Simulation summary

Formula	Space group	System	Functional	Remark	Result
surface-fluorinated monoclinic HfO₂(-111) (F areal density 18.3 nm⁻²)	-	one impact of a neutral 50 eV Ar atom, polar angle 75° from the surface normal, flight line 1.62 Å from F 0.6 Å over the top and 1.93 Å from F 1.8 Å over the top, slab temperature 0 K, depth = distance below the highest host atom, negative if above	r2SCAN molecular dynamics	one trajectory, not a mean	depth of the projectile (at 0.8 fs) -3.94 Å; depth of the projectile (at 5 fs) -3.77 Å; depth of the projectile (at 9.2 fs) -3.60 Å; depth of the projectile (at 13.4 fs) -3.44 Å; depth of the projectile (at 17.6 fs) -3.27 Å; depth of the projectile (at 21.7 fs) -3.10 Å
Ru	P63/mmc	H-O pair (interstitial H and interstitial O), 96-site supercell, 4.14 Å apart, sharing no host neighbours, H beside 6 Ru, O beside 4 Ru	RPBE on rescaled r2SCAN geometries	not checked against measurements	binding energy (positive if they attract) -0.002 eV
ferroelectric lithium tantalate	-	Zr_Ta, Δμ_i = 0 for all elements, relative to the elemental phases	HSE06 hybrid DFT	a hybrid suits this metal reservoir poorly; not checked against measurements	formation energy with Fermi level in mid gap -0.11 eV; formation energy with Fermi level at valence band top (charge +3) -2.14 eV
amorphous In-Ga-Zn-O (In:Ga:Zn = 3:1:1)	-	Ga atom (bonded to 4 O at 1.81 to 1.89 Å), defect-free quenched configuration #5	HSE06 on r2SCAN geometries	such values missed their lab check; a learned potential made the glass; the sign means little, as η is near 1	quadrupole coupling C_Q of ⁷¹Ga 14.4 MHz
the gas-phase dissociative ionization e⁻ + P(OH)(OiPr)2 → P(OiPr)2 + OH⁺ + 2 e⁻	-	-	PBE0-D3(BJ)//ωB97X-D3(BJ)	not checked against measurements	thermochemical threshold energy at 0 K 17.25 eV
gaseous HfCl	-	name: hafnium monochloride	binary-encounter-Bethe (BEB) theory on G0W0 levels//ωB97X-D3(BJ)	not checked against measurements	total electron-impact ionization cross section at 50 eV 10.0 Å²; total electron-impact ionization cross section at 70 eV 9.83 Å²; total electron-impact ionization cross section at 100 eV 9.04 Å²; total electron-impact ionization cross section at 200 eV 6.69 Å²; total electron-impact ionization cross section at 500 eV 3.75 Å²; total electron-impact ionization cross section at 1000 eV 2.23 Å²
amorphous In-Ga-Zn-O (In:Ga:Zn = 10:1:1)	-	H on metal at interstitial H (charge -1)	r2SCAN meta-GGA	such values missed their lab check, which had only other elements; a learned potential made the glass; some sites aren't minima in HSE06; some sites include a lasting rearrangement of the glass; most sites probably have a lower form	size of the quadrupole coupling C_Q of ²H (mean over the 3 sites where it's bonded to 1 In and 1 Zn) 0.050 MHz
rutile TiO2	P42/mnm	Au on Ti's site, net spin 1 μB at charge 0 and 0 μB at charge -1, in a metastable form at charge 0 and -1	r2SCAN meta-GGA	one charge is never the lowest (negative U); depends on the cell's size; a lower state was found; this method missed its lab check	transition level above valence band (0/-1) 0.94 eV; transition level below conduction band (0/-1) 1.27 eV
aqueous-phase oxidation of the Ge-Ge bond of Ge(GeH₃)(SiH₃)(OH)-GeH₃ (SiGe cluster model) by PAA	-	oxidation by a one-step mechanism, 1 mol dm⁻³ etchant, 3 explicit water molecules added	ωB97M-V/SMD//B3LYP-D4	this method missed its lab check	electronic energy of the transition state relative to the separated reactants (2 Ge-O bonds form, Ge-Ge breaks, O-O breaks and H transfer) 59.2 kJ/mol
amorphous oxide of In and Zn in the atomic ratio 2:1	-	O atom (of a hydroxyl; neighbours In at 2.19 Å (which has 6 O), In at 2.23 Å (5 O), In at 2.23 Å (5 O); H at 0.986 Å; 0.99 Å from the defect) at interstitial H (charge +1; as a hydroxyl; nearest metals Zn at 2.3 Å, In at 2.6 Å, In at 2.7 Å, In at 2.7 Å and In at 2.8 Å), convolved with a 1 eV broadening function, energies calibrated on the observed peak of ZnO	r2SCAN with half a core hole	such values missed their lab check; a learned potential made the glass; the structure isn't a minimum in HSE06	onset of the O K-edge absorption (where the cross-section reaches 0.25 Mb) 533.38 eV; centroid of the O K-edge absorption (over 528 to 548 eV) 540.24 eV; peak energy of the O K-edge absorption (1st of 3 peaks) 534.8 eV; peak energy of the O K-edge absorption (2nd of 3 peaks) 540.2 eV; peak energy of the O K-edge absorption (3rd of 3 peaks) 546.7 eV
(100) face of Si₀.₅Ge₀.₅, 2×1 reconstructed and covered with one hydrogen per dimer atom, after gaining 4.9 HF units per square nanometer	-	recoil ejection of GeH2SiF3 from the surface, 4.507 eV center-of-mass recoil of GeH₂SiF₃ along the outward normal, with its Ge atom 1.66 Å below the highest atom and 1 Ge-Si bond to the substrate, cell area 1.22 nm², T = 0 K, one trajectory	r2SCAN molecular dynamics	may be off, as the trajectory didn't conserve energy well	rise of the GeH2SiF3 (at 22.3 fs) 0.510 Å; rise of the GeH2SiF3 (at 47.8 fs) 1.03 Å; rise of the GeH2SiF3 (at 76.3 fs) 1.52 Å; rise of the GeH2SiF3 (at 110.8 fs) 2.01 Å; rise of the GeH2SiF3 (at 161.8 fs) 2.51 Å; rise of the GeH2SiF3 (at 404.8 fs) 3 Å
amorphous In-Zn oxide (In:Zn = 5:1)	-	In atom (neighbours O at 2.11, 2.12, 2.17, 2.24 and 2.39 Å; H at 1.81 Å; nearest metal In at 3.29 Å; 1.81 Å from the defect) at interstitial H (charge -1; as H on metal; nearest metals In at 1.8 Å, In at 2.1 Å, In at 2.8 Å, In at 3.1 Å and In at 3.2 Å)	r2SCAN ΔSCF	not checked against measurements; a learned potential made the glass; usually not the lowest form at this charge; without the cell's charged background, about 0.2 eV higher per unit of positive charge	core-level In 3d binding-energy shift (relative to its element's mean in the defect-free film) -0.38 eV
W	Im-3m	Cd on W's site	RPBE on r2SCAN geometries	not checked against measurements	solution energy (against bulk Cd) 2.42 eV
monoclinic zirconia	P2₁/c, no. 14	Cl_O-Ta_Zr pair, charge 0, spin 1, on the O site with 3 Zr at a mean 2.09 Å, about C1 symmetry, nucleus: Zr with 7 O at 2.05 to 2.28 Å, 3.19 Å from the atom with the most spin	PBEsol on HSE06 geometries	-	net spin on the atom (in its Voronoi cell) 0.078 electrons
interstitial indium near the interface between amorphous Al₂O₃ and the underlying amorphous InGa₃Zn₂O₈	-	2.8 Å into the amorphous InGa3Zn2O8 from interface 1, bonded to 6 O at charge +3, bonded to 1 Ga + 3 O at charge +1	HSE06 hybrid DFT	one site in one model; shallow levels aren't counted; includes a wider rearrangement of the stack	stable charge with the Fermi level at the VBM of amorphous InGa3Zn2O8 3 e; stable charge with the Fermi level at the CBM of amorphous InGa3Zn2O8 1 e
initially bare Si(111), with adatoms and rest atoms (2×2), then modified (added H: 2.6 per nm²)	-	recoil ejection of SiH from the surface, single trajectory, recoil energy 8.937 eV, whole SiH group kicked along the outward surface normal, 3 Si–Si bonds to the surface, group's Si atom 2.86 Å below the topmost atom, 1.54 nm² cell, 0 K	r2SCAN molecular dynamics	-	largest displacement in the slab (as the SiH comes clear) 0.48 Å
adsorbed CH₂OH on Ir(100)	-	-	rev-vdW-DF2	some starts fell apart, so it may be short-lived	shortest bond from adsorbate C to surface Ir 2.09 Å; shortest bond from adsorbate O to surface Ir 2.25 Å; C-H bond length within the adsorbate 1.10 Å; C-O bond length within the adsorbate 1.47 Å; O-H bond length within the adsorbate 0.98 Å
SiO₂ (amorphous, densified)	-	reaction Si-O + HCl → Si-Cl + H-O of one molecule with one Si-O bond, for one 1.65 Å Si–O bond selected for low product energy, attacked Si coordinated by 4 O, leaving O by 2 Si, Si–O–Si angle 123°	rev-vdW-DF2 on r2SCAN+rVV10 geometries	not checked against measurements; the glass is a bond-switching model	energy of the molecule beside the bond before it reacts (relative to the free gas and the empty glass) 0.62 eV
Ge(100)(2×1) with two H atoms per dimer (one on each Ge)	-	etch step (*Ge)2(*GeH)Ge(CH3) + HF(g) → (*Ge)2GeF(CH3) + *GeH2 (HF breaking the Ge-Ge dimer bond), simulation box with 1.28 nm² in-plane area	r2SCAN+rVV10	-	Ge-F distance at the transition state (a bond that the reaction forms) 2.32 Å; Ge-H distance at the transition state (a bond that the reaction forms) 2.02 Å; F-H distance at the transition state (a bond that the reaction breaks) 1.01 Å; Ge-Ge distance at the transition state (a bond that the reaction breaks) 3.50 Å
gas-phase dissociation SiMe3(hfac) → SiMe2(hfac) + CH3	-	hfac: hexafluoroacetylacetonato	r2SCAN-D4//ωB97X-D3(BJ)	not checked against measurements	bond dissociation energy at 0 K 1.19 eV
gallium phosphide (GaP)	-	Zn_Ga-Hᵢ pair, minimum-energy configuration at every charge state	r2SCAN meta-GGA	the pair may not be bound; not checked against measurements	transition level above valence band (0/-2) 1.67 eV; pressure coefficient of the transition level's height above the valence band (0/-2) -20 meV/GPa; pressure coefficient of the transition level's depth below the conduction band (0/-2) 1 meV/GPa
Ti replacing Al at the coincidence interface between Al₃Sc(111) and Ru(0001)	-	1 solute per 0.87 nm², 3:13 surface unit cell match, twist angle 16.1°, Ru strain 2.7% and 2.7%	RPBE	not checked against measurements; an idealized interface, with no sites tried inside the Ru	segregation energy from a substitutional site in bulk Al3Sc (negative if bound) (most stable site) -0.44 eV
amorphous In-Ga-Zn-O (In:Ga:Zn = 4:2:3)	-	O atom (bonded to 3 In; 2.90 Å from the defect) at an O vacancy with one H 2.8 Å away (charge -1; as H on metal; the missing O was bonded to 3 In; the metals nearest to the vacant site are In at 1.9 Å, In at 2.0 Å, In at 2.5 Å, In at 3.1 Å and In at 3.2 Å)	HSE06 on r2SCAN geometries	such values missed their lab check; a learned potential made the glass; metals trap two of the electrons, and in HSE06 such forms are almost never as stable as charge +1	quadrupole coupling C_Q of ¹⁷O 5.53 MHz
added oxygen atom in amorphous Ru₈₀P₂₀	-	1 cell, minimum-energy site, neighbor distances d(Ru) = 1.99, 2.02, 2.03, 2.08 Å, excl. ZPE	RPBE on rescaled r2SCAN geometries	not checked against measurements; a learned potential made the glass	solution energy at the most stable site (per atom, from triplet O2 gas) -0.34 eV